First-principles data

According to r2SCAN meta-GGA, SmIrIn2 in Cmcm has a phonon energy at 50% accumulation of the 77 K electrical resistivity of 9.1 meV.
At the PBEsol + spin-orbit coupling level, Mg₂Pt in I4/mcm, no. 140 shows a phonon energy at 50% accumulation of the 77 K electrical resistivity of 12 meV.
According to r2SCAN meta-GGA, Ga₂RuSc₄Zn in R3̄m, no. 166 has a phonon energy at 50% accumulation of the 77 K electrical resistivity of 12 meV.
At the PBEsol + spin-orbit coupling level, LaPtSi₂ in Cmcm, no. 63 shows a phonon energy at 50% accumulation of the 77 K electrical resistivity of 14 meV.